Calculated properties

| compound | symmetry | method | renormalised Coulomb pseudopotential (phonon energy 25 meV) |
|---|---|---|---|
| NiAs-type ScTe | - | a calculation of the electrons' pair interaction (RPA screening on LDA's bands, with Morel-Anderson retardation) | 0.11 |
| Sc4SbTe3 | Cmmm, no. 65 | a calculation of the electrons' pair interaction (RPA screening on LDA's bands, with Morel-Anderson retardation) | 0.11 |
| Zr2V3Ni | P63/mmc | a calculation of the electrons' pair interaction (RPA screening on LDA's bands, with Morel-Anderson retardation) | 0.10 |
| Sc3Co2Ge3 | Cmcm | a calculation of the electrons' pair interaction (RPA screening on LDA's bands, with Morel-Anderson retardation) | 0.12 |
| V2TiN | P4/nmm, no. 129 | a calculation of the electrons' pair interaction (RPA screening on LDA's bands, with Morel-Anderson retardation) | 0.10 |
| HfNi3Ge2 | C2/m | a calculation of the electrons' pair interaction (RPA screening on LDA's bands, with Morel-Anderson retardation) | 0.11 |